DFT results

1. UFeIr2 (P4/mmm), (001) surface: DFT (r2SCAN) work function 4.6 eV